Computed values

[HSE06] ScBiSb2Te6, lead substitutional on antimony (site 1 of 2) in a sheet, 1 in every 4 substituted (remark: doubtful): work function = 5.34 eV
[PBE] monoclinic TaMnSi4 (100) [#12], 7.8 Å thick film: work function = 4.54 eV
[r²SCAN+rVV10] WAs [P63mc], (10-10) surface, 7.9 Å film: work function = 4.53 eV
[revPBE] orthorhombic Mn3S2Se (010) [#71], 9.8 Å thick film: work function = 3.89 eV